Computed values

Crystal & Theory & Remark & log10(k$_{f}$/s⁻¹) at 200 °C & log10(k$_{f}$/s⁻¹) at 300 °C & log10(k$_{f}$/s⁻¹) at 400 °C & log₁₀(k_−1/s⁻¹), reverse step, per site with θ = 1 for each reacting adsorbate, T = 300 °C \\
\hline
bond-breaking step that turns adsorbed AlCl$_{2}$ into adsorbed AlCl plus chlorine adatom on Al/Rh-terminated RhAl(110) & harmonic transition-state theory on r2SCAN+rVV10//rev-vdW-DF2 & the same calculation in rev-vdW-DF2 missed its lab check on barriers & 11.7 & 11.9 & 12.0 & 10.4 \\